crystal & space group & case & theory & remark & result \\
\hline
ordered In0.25Al0.75P & #215 & aluminum-site palladium, ordered phase of the alloy & HSE06 & - & luminescence band width at 300 K for capture of an electron by the defect with charge 0 0.27 eV \\
As2Se3 & #12 & arsenic-site vanadium, 4i Wyckoff site, 6 Se neighbours, mean distance 2.68 Å & HSE06 & this method missed its lab check on levels & full width at half maximum of the emission band at 300 K for hole capture at charge -1 0.26 eV \\
Aurivillius-phase SrBi2Ta2O9 & Cmc21 & Ce on Sr's site & DD-RSH-CAM & not checked against measurements & luminescence band width at 300 K for capture of an electron by the defect with charge +2 0.75 eV \\
ordered Mg0.5Zn0.5O & #26 & magnesium-site tin, ordered phase of the alloy & DD-RSH-CAM & a charge may not be stable & full width at half maximum of the emission band at 300 K for hole capture at charge +1 0.66 eV \\
CuAu-ordered Ga0.5Al0.5As & - & gallium-site iridium, ordered phase of the alloy & HSE06 & - & full width at half maximum of the emission band at 300 K for hole capture at charge -1 0.22 eV \\
Al2MgO4 spinel & - & nickel interstitial & DD-RSH-CAM & a lower state may be missing; this method missed its lab check on levels & full width at half maximum of the emission band at 300 K for hole capture at charge +1 0.92 eV \\
BN & F-43m & Mn on B's site & DD-RSH-CAM & this method missed its lab check on levels & luminescence band width at 300 K for capture of an electron by the defect with charge 0 0.67 eV \\
Al8SbAs7 & F-43m & Nb on Al's site, an ordered alloy, on the 16e site with 4 As neighbours at a mean 2.48 Å & DD-RSH-CAM & - & luminescence band width at 300 K for capture of an electron by the defect with charge +1 0.22 eV \\
ordered Ga0.25Al0.75P & #215 & gallium-site antimony, ordered phase of the alloy & DD-RSH-CAM & - & full width at half maximum of the emission band at 300 K for hole capture at charge +1 0.28 eV \\
2H-WSe2 & P63/mmc & Cr on W's site & DD-RSH-CAM & this method missed its lab check on levels & full width at half maximum of the emission band at 300 K for hole capture at charge -1 0.16 eV \\
YAG (Al5O12Y3) & #230 & chromium interstitial & DD-RSH-CAM & a lower state may be missing; this method missed its lab check on levels & full width at half maximum of the emission band at 300 K for hole capture at charge +2 0.92 eV \\
ZrO2 & P42/nmc & Be on Zr's site & HSE06 & - & luminescence band width at 300 K for capture of an electron by the defect with charge +3 0.95 eV \\
zircon-type O4SiZr & - & zirconium-site molybdenum & DD-RSH-CAM & - & luminescence band width at 300 K for capture of an electron by the defect with charge +1 0.87 eV \\
Al7BN8 & Cm & Na on Al's site, an ordered alloy, on the 4b site with 4 N neighbours at a mean 1.90 Å & HSE06 & a lower state may be missing & luminescence band width at 300 K for capture of an electron by the defect with charge -1 0.63 eV \\
rhombohedral LaAlO3 & R-3c & interstitial Fe & DD-RSH-CAM & a lower state may be missing; this method missed its lab check on levels & full width at half maximum of the emission band at 300 K for hole capture at charge +1 0.66 eV \\